DFT results

Crystal, Symmetry, Functional, Remark, Formation energy from the elements [eV per atom]
trigonal GaAl2Bi3, "P3m1, trigonal", DFT (PBEsol), -, 0.09
tetragonal Tl2TaSCl5, "I4mm, tetragonal", LAK, doubtful: it includes the strain energy of another functional's geometry, -1.52
HfWSeTe3, Pm, r2SCAN meta-GGA, doubtful: it includes the strain energy of another functional's geometry, -0.49
trigonal NaCu2LaP2, "P-3m1, trigonal", BLYP, doubtful: it includes the strain energy of another functional's geometry, -0.73
orthorhombic ordered PbMg0.5Zn0.5S2, "Pmmm, orthorhombic", DFT (PBEsol), -, -0.59
orthorhombic In3B2NAs4, "Imm2, orthorhombic", TM, doubtful: it includes the strain energy of another functional's geometry, 0.34
tetragonal Ag2MnSiSe4, "I-4, tetragonal", mBEEF, doubtful: it includes the strain energy of another functional's geometry, -0.47
hexagonal LaAg3Al2, "P6/mmm, hexagonal", r2SCAN meta-GGA, -, -0.28